r2SCAN run on Sc12Fe6Sn in Im-3 finished: log moment slope with log volume = 1.22, hydrostatic bulk modulus = 72.3 GPa
r²SCAN+U run on AlCrWO6 in P-31c finished: log moment slope with log volume = 0.24, hydrostatic bulk modulus = 207 GPa